Simulation summary

MoBe<sub>2</sub>C<sub>2</sub> (space group P6<sub>3</sub>/mmc) | r2SCAN | shear modulus: 247 GPa | Young's modulus: 572 GPa